Calculated properties

At the r2SCAN level, Fr4ZnP2 (space group R-3m) shows a minimum optical phonon frequency ω_min at the Γ point (imaginary modes negative) of 27.48 cm⁻¹.

According to PBEsol, Al2InP2N (space group I-4m2) has a minimum optical phonon frequency ω_min at the Γ point (imaginary modes negative) of 79.32 cm⁻¹.